Simulation summary

As measured, unstrained HfO2 (phase not stated) has a density of 10.2 g/cm³. DFT-PBEsol predicts that HfO2 (space group P4_2/nmc) (uniaxially strained by +1% along [001]) has a cell length a of 3.561 Å, a unit-cell parameter c of 5.196 Å, a volumetric mass density of 10.61 g cm⁻³, a mean nearest-neighbor separation of 2.063 Å, a minimum first-shell distance around Hf of 2.063 Å and a longest Hf bond length in the first coordination shell of 2.365 Å.
Experiment gives Os (P63/mmc) a = 2.734, c = 4.32 Å (299 K) and a density of 22.57 g/cm³ (hcp, 293 K). DFT-PBE gives Os (space group P63/mmc) a cell length a of 2.753 Å, a unit-cell parameter c of 4.348 Å, a volumetric mass density of 22.13 g cm⁻³, a mean nearest-neighbor separation of 2.693 Å, a minimum first-shell distance around Os of 2.693 Å and a longest Os bond length in the first coordination shell of 2.753 Å.
DFT-PBE gives PdAu3Sn2 (space group C2/m) ((001) in-plane biaxial strain of -0.75%) a cell length a of 14.21 Å, a lattice constant b of 3.443 Å, a unit-cell parameter c of 10.38 Å, a volumetric mass density of 12.39 g cm⁻³, a mean nearest-neighbor separation of 2.764 Å and a minimum first-shell distance around Pd of 2.784 Å.
r2SCAN+D3(BJ) predicts that TaZrS3Te (space group P3m1) (at p = 0.5 GPa) has a cell length a of 3.558 Å, a unit-cell parameter c of 12.42 Å, a volumetric mass density of 6.049 g cm⁻³, a mean nearest-neighbor separation of 2.566 Å and a ⟨dNN⟩ (Zr site, 3-fold coordination) of 2.503 Å.
DFT-PBEsol gives EuSiSb2 (space group P3m1) a cell length a of 3.940 Å, a unit-cell parameter c of 9.210 Å, a volumetric mass density of 5.681 g cm⁻³ and a mean nearest-neighbor separation of 2.703 Å.
DFT-PBE predicts that In2AlP3 (space group P-3m1) (P-3m1 order with 33% unlike pairs) has a cell length a of 3.808 Å, a unit-cell parameter c of 9.343 Å, a volumetric mass density of 4.947 g cm⁻³ and a mean nearest-neighbor separation of 2.656 Å.
DFT (LDA) predicts that Hf3CN2 (space group P-3m1) (+1% uniaxial strain along [0001]) has a cell length a of 3.181 Å, a unit-cell parameter c of 7.864 Å, a volumetric mass density of 13.87 g cm⁻³, a mean nearest-neighbor separation of 2.241 Å, a minimum first-shell distance around N of 2.234 Å and a longest N bond length in the first coordination shell of 2.288 Å.
DFT-PBEsol gives Li2TaNbO6 (space group C2) (+3% uniaxial strain along [001]) a cell length a of 5.052 Å, a lattice constant b of 9.583 Å, a unit-cell parameter c of 5.193 Å, a volumetric mass density of 5.190 g cm⁻³, a mean nearest-neighbor separation of 1.976 Å and a minimum first-shell distance around O of 1.954 Å.